Computed values

Ge-doped tetragonal ZrO2 (P42/nmc) with 6.25% of the cation sites substituted, in-plane lattice fixed to the polar phase's (001) plane at +1% biaxial strain, most stable orientation of this phase, one Zr30Ge2O64 special quasirandom structure; r2SCAN+rVV10 (remark: the tetragonal cell is distorted, and is tetragonal only on average); average transverse effective charge Z*T of Ge 3.96 e; average transverse effective charge Z*T of Zr 5.35 e; average transverse effective charge Z*T of O -2.63 e